DFT results

DFT-r2SCAN predicts that SbNO [I2_12_12_1, orthorhombic] (-4.5% uniaxial strain parallel to [001]) has a calculated smallest direct gap of 1.842 eV.
optB88-vdW gives Mg6SnO8 [Fm-3m] (-1.5% biaxial strain in the (001) plane) a calculated smallest direct gap of 4.048 eV.
DFT-HSE06 predicts that Ba2ZnF6 [I4/mmm, tetragonal] (-3% biaxial strain in (110), no Poisson relaxation) has a calculated smallest direct gap of 8.141 eV, an energy relative to the unstrained cell of 13.98 meV/atom and a mean in-plane stress, positive in tension of -4.673 GPa.
MVS predicts that ordered Ba0.5Sr0.5TiSn2O6 [I4mm, tetragonal] has a calculated smallest direct gap of 1.938 eV.